Compound  Space group  Theory  Energy separation between the two highest valence bands [eV]
Rb3SnS3  C2/m  r2SCAN+rVV10  0.54
RhAlAc2O6  Fm-3m  r2SCAN meta-GGA  0.00